compound, symmetry, functional, enthalpy of formation [eV/atom]
Cd3AlB8, P6/mmm, DFT-r2SCAN, 0.35
YSc2In3S6, C2/m, r²SCAN+SOC, -1.56